{"compound": "FeTa3Zr2", "space_group": "P6_3/mmc, No. 194", "method": "r2SCAN", "EFG V_zz (Zr) [×10²¹ V/m²]": -0.90, "η_Q(Zr)": 0.00, "Zr quadrupolar coupling constant C_Q (absolute value) [MHz]": 3.83, "highest Zr NQR frequency [MHz]": 1.15, "EFG V_zz (Ta) [×10²¹ V/m²]": -10.7, "η_Q(Ta)": 0.99}
{"compound": "AlNi9V2", "space_group": "P4/mmm, No. 123", "method": "r2SCAN", "EFG V_zz (V) [×10²¹ V/m²]": 1.25, "η_Q(V)": 0.00, "V quadrupolar coupling constant C_Q (absolute value) [MHz]": 1.57, "highest V NQR frequency [MHz]": 0.337, "EFG V_zz (Al) [×10²¹ V/m²]": 0.06, "η_Q(Al)": 0.00}
{"compound": "Al3Ca3NiSn2", "space_group": "P-62m, No. 189", "method": "r2SCAN", "EFG V_zz (Sn) [×10²¹ V/m²]": -23.3, "η_Q(Sn)": 0.00}
{"compound": "Au2PdSn", "space_group": "P4/mmm, No. 123", "method": "r2SCAN", "EFG V_zz (Pd) [×10²¹ V/m²]": -6.90, "η_Q(Pd)": 0.00, "Pd quadrupolar coupling constant C_Q (absolute value) [MHz]": 110, "highest Pd NQR frequency [MHz]": 33.0, "EFG V_zz (Sn) [×10²¹ V/m²]": 4.56, "η_Q(Sn)": 0.00}
{"compound": "CrS4Sb", "space_group": "C2/m, No. 12", "method": "r2SCAN+rVV10", "EFG V_zz (Cr) [×10²¹ V/m²]": 1.16, "η_Q(Cr)": 0.01, "Cr quadrupolar coupling constant C_Q (absolute value) [MHz]": 4.21, "highest Cr NQR frequency [MHz]": 2.10, "EFG V_zz (Sb) [×10²¹ V/m²]": -6.74, "η_Q(Sb)": 0.22}
{"compound": "Ca2FeO6V", "space_group": "P2_1/c, No. 14", "method": "r2SCAN+U", "EFG V_zz (Ca) [×10²¹ V/m²]": -1.97, "η_Q(Ca)": 0.52, "Ca quadrupolar coupling constant C_Q (absolute value) [MHz]": 1.94, "highest Ca NQR frequency [MHz]": 0.404, "EFG V_zz (Fe) [×10²¹ V/m²]": -0.72, "η_Q(Fe)": 0.37}
{"compound": "Al2MgY2", "space_group": "P4/mbm, No. 127", "method": "r2SCAN", "EFG V_zz (Al) [×10²¹ V/m²]": -1.75, "η_Q(Al)": 1, "Al quadrupolar coupling constant C_Q (absolute value) [MHz]": 6.19, "highest Al NQR frequency [MHz]": 1.64}
{"compound": "Cs2LiSb2Ti", "space_group": "Ibam, No. 72", "method": "r2SCAN+rVV10", "EFG V_zz (Cs) [×10²¹ V/m²]": -1.58, "η_Q(Cs)": 0.02, "Cs quadrupolar coupling constant C_Q (absolute value) [MHz]": 0.131, "highest Cs NQR frequency [MHz]": 0.028, "EFG V_zz (Li) [×10²¹ V/m²]": 0.091, "η_Q(Li)": 0.90}
{"compound": "Ag2Mg4Y", "space_group": "P4_2/mnm, No. 136", "method": "r2SCAN", "EFG V_zz (Ag) [×10²¹ V/m²]": -1.52, "η_Q(Ag)": 0.23}
{"compound": "InPd2Se3", "space_group": "P-3m1, No. 164", "method": "r2SCAN", "EFG V_zz (In) [×10²¹ V/m²]": -6.98, "η_Q(In)": 0.00, "In quadrupolar coupling constant C_Q (absolute value) [MHz]": 130, "highest In NQR frequency [MHz]": 21.7, "EFG V_zz (Se) [×10²¹ V/m²]": -4.93, "η_Q(Se)": 0.40}
{"compound": "In7GeIrO8", "space_group": "F-43m", "method": "r2SCAN", "EFG V_zz (Ge) [×10²¹ V/m²]": 0.00, "EFG V_zz (Ir) [×10²¹ V/m²]": 0.00}
{"compound": "AsCa2Cl3Eu", "space_group": "P4/mmm, No. 123", "method": "r2SCAN+rVV10", "EFG V_zz (Ca) [×10²¹ V/m²]": -5.20, "η_Q(Ca)": 0.10, "Ca quadrupolar coupling constant C_Q (absolute value) [MHz]": 5.13, "highest Ca NQR frequency [MHz]": 1.10, "EFG V_zz (Eu) [×10²¹ V/m²]": -18.7, "η_Q(Eu)": 0.00}
{"compound": "AgLiSb2Se4", "space_group": "P2/m, No. 10", "method": "r2SCAN", "EFG V_zz (Li) [×10²¹ V/m²]": 0.00, "EFG V_zz (Ag) [×10²¹ V/m²]": 0.35, "η_Q(Ag)": 0.19}
{"compound": "MgMnO6V2", "space_group": "Cm, No. 8", "method": "r2SCAN+U", "EFG V_zz (Mg) [×10²¹ V/m²]": -1.17, "η_Q(Mg)": 0.62, "Mg quadrupolar coupling constant C_Q (absolute value) [MHz]": 5.62, "highest Mg NQR frequency [MHz]": 1.58, "EFG V_zz (Mn) [×10²¹ V/m²]": 3.37, "η_Q(Mn)": 0.41}
{"compound": "Na4In3SbSe8", "space_group": "R-3m", "method": "r2SCAN+rVV10", "EFG V_zz (In) [×10²¹ V/m²]": -0.71, "η_Q(In)": 0.53, "In quadrupolar coupling constant C_Q (absolute value) [MHz]": 13.2, "highest In NQR frequency [MHz]": 2.15, "EFG V_zz (Sb) [×10²¹ V/m²]": 1.04, "η_Q(Sb)": 0.00}
{"compound": "AgVI3", "space_group": "R-3", "method": "r2SCAN+U+rVV10", "EFG V_zz (I) [×10²¹ V/m²]": -15.7, "η_Q(I)": 0.56, "I quadrupolar coupling constant C_Q (absolute value) [MHz]": 260, "highest I NQR frequency [MHz]": 74.0}